Calculated properties

r2SCAN+rVV10 + transition-state theory with a kT/h prefactor gives a regular Si-Ge bond near the interface of SiO2 on Ge(001) (0.2 Å into the amorphous SiO2 from interface 2, total charge 0, reaction: Si-Ge + HF → Si-F + H-Ge) (remark: one path at one site in one model; an end point may not be fully relaxed; not checked against measurements) a log10(k_rev/s⁻¹) with zero-point energy correction at 125 °C of -8.4 and a log10(k_rev/s⁻¹) with zero-point energy correction at 400 °C of 0.5.

r2SCAN + transition-state theory with a kT/h prefactor gives missing O atom near the interface of an Al2O3 film on Si(001) (0.5 Å into the amorphous Al2O3 from interface 2, the lower (001) face of Si against Al2O3, total charge +1, reaction: H in the O vacancy → the vacancy + H on a nearby anion) (remark: one path at one site in one model; the products have a lower arrangement; not checked against measurements) a log10(k_rev/s⁻¹) with zero-point energy correction at 125 °C of -5.4 and a log10(k_rev/s⁻¹) with zero-point energy correction at 400 °C of 2.3.

HSE06 + transition-state theory with a kT/h prefactor gives an In dangling bond (backed by two P and one O) near the interface of Al2O3 on In-terminated InP(001) (0.4 Å into the InP from interface 2, the lower cation-terminated (001) face of InP against Al2O3, total charge +1, reaction: In-H + H on an anion → bare In + H2) (remark: one path at one site in one model; the atom ends bonded to another, not bare; not checked against measurements) a log10(k_rev/s⁻¹) with zero-point energy correction at 125 °C of 8.6 and a log10(k_rev/s⁻¹) with zero-point energy correction at 400 °C of 10.6.

HISS + transition-state theory with a kT/h prefactor gives an N vacancy near the interface of pseudomorphic Al0.25Ga0.75N on GaN(0001) (1.6 Å into the GaN from interface 1, the Ga face, (0001), of GaN against Al0.25Ga0.75N, total charge +1, reaction: the N vacancy + H2 → 2 H on its cations) (remark: one path at one site in one model; not checked against measurements) a log10(k_rev/s⁻¹) with zero-point energy correction at 125 °C of -14.6 and a log10(k_rev/s⁻¹) with zero-point energy correction at 400 °C of -3.1.